Simulation summary

zircon-type GdCrO4, (110)-oriented surface, d_slab = 5.1 Å by PBEsol+SOC => specific surface energy 0.72 J/m²
Pb3SeTe2 [C2/c, #15], (010)-oriented surface, d_slab = 6.7 Å by PBEsol => calculated band-gap energy 0.00 eV